Simulation summary

Formula; Case; Method; Remark; Result
HCl-mediated Si–O bond scission in the SiO₂ model cluster Si(OH)₂F-OSi(OH)₃ in water; 3 further explicit waters, etchant at 1 mol/L, its parts already together, associative path; ωB97M-V/SMD//B3LYP-D4; "this method missed its lab check; the change with temperature is unreliable"; "Gibbs energy barrier at 80 °C (largest rise from the reactants or any minimum reached first) 90.6 kJ/mol; log10 of the Eyring rate per bond in s⁻¹ (80 °C, 1 mol/L of preassociated etchant) -0.5"
cleavage of the Ti-N bond by aqueous F⁻ in the TiF₃-NH₂ cluster model of an oxidized Ti nitride surface; 3 further explicit waters, etchant at 1 mol/L, a path on which the metal first binds the new group; ωB97M-V/SMD//B3LYP-D4; "this method missed its lab check; the change with temperature is unreliable; the metal has fewer neighbors than in many solids, so may react far more easily than its film; the metal may hold too few waters; ωB97M-V's barriers on metals are below measured ones"; "Gibbs energy barrier at 80 °C (largest rise from the reactants or any minimum reached first) 40.9 kJ/mol; log10 of the Eyring rate per bond in s⁻¹ (80 °C, 1 mol/L of etchant) 6.8"